Simulation summary

r2SCAN predicts that the Ba-Zn-In compound Ba3Zn3In2 [Cmcm] has a mean Bader charge (Ba) of 1.11 e, a mean Bader charge (Zn) of -0.63 e and a mean Bader charge (In) of -0.72 e.
r²SCAN+rVV10 predicts that GaAgSiSe4 [I-4] has a mean Bader charge (Ag) of 0.32 e, a mean Bader charge (Ga) of 1.07 e, a mean Bader charge (Si) of 2.18 e and a mean Bader charge (Se) of -0.89 e.
r2SCAN gives Ni5CuGa3 [P63/mcm] a mean Bader charge (Ni) of -0.21 e, a mean Bader charge (Cu) of 0.01 e and a mean Bader charge (Ga) of 0.35 e.
r2SCAN predicts that ordered Mg0.5Zn0.5Au7 [P4/mmm] has a mean Bader charge (Mg) of 1.65 e, a mean Bader charge (Au) of -0.17 e and a mean Bader charge (Zn) of 0.73 e.
r2SCAN gives tetragonal samarium orthovanadate [I4_1/amd] a mean Bader charge (Sm) of 2.29 e, a mean Bader charge (V) of 2.27 e and a mean Bader charge (O) of -1.14 e.
r²SCAN+rVV10 predicts that Lu(OH)2Cl [P21/m] has a mean Bader charge (Lu) of 2.25 e, a mean Bader charge (O) of -1.33 e, a mean Bader charge (H) of 0.59 e and a mean Bader charge (Cl) of -0.77 e.
r²SCAN+rVV10 predicts that PtH2Cl6 [C2/c] has a mean Bader charge (Pt) of 1.05 e, a mean Bader charge (H) of 0.36 e and a mean Bader charge (Cl) of -0.29 e.
r2SCAN predicts that the Mg-Ni-Cu-Zn compound MgNiCu4Zn2 [P4/mmm] has a mean Bader charge (Mg) of 1.58 e, a mean Bader charge (Ni) of -0.14 e, a mean Bader charge (Cu) of -0.34 e and a mean Bader charge (Zn) of -0.05 e.